1. Ge-substituted AlP (F-43m, 1.56% Ge occupancy on the P site, 3.8×10²⁰ cm⁻³), periodic array of neutral dopants, at the undoped r2SCAN lattice, site symmetry 3m, no spin-orbit coupling: TASK on r2SCAN geometries (remark: not checked against measurements; another form is close in energy, and other methods may prefer it; the valence band edge is ill-defined) calculated center energy of the second-lowest minority-spin in-gap band relative to Ev 0.81 eV, calculated E_min − E_VBM of the second-lowest minority-spin in-gap impurity band 0.70 eV, calculated top of the second-lowest minority-spin impurity band in the gap above the valence band edge 0.94 eV, occupation of the second minority-spin in-gap impurity band counted up from the lowest 0.0 %, Ge site projection of the second-lowest impurity band in the minority-spin gap 40 %, share of the second-lowest minority-spin intragap impurity band carried by the host atoms adjacent to the Ge dopant 16 %